compound  symmetry  case  method  remark  surface formation energy [J/m²]
MoMn2Al  P4/mmm  (110) surface, 4.2 Å film  r2SCAN  doubtful  1.84
YTaN₂O  Pmc2₁, No. 26  (010) surface plane, 18.4 Å thick  r2SCAN  -  0.98
Y2Co2Zn  Immm  (100) surface, 4.0 Å film  PBEsol  -  1.43
SrAuP  I4₁md, No. 109  (100) surface plane, 4.3 Å thick  MACE-MPA-0 (machine-learned potential)  -  0.73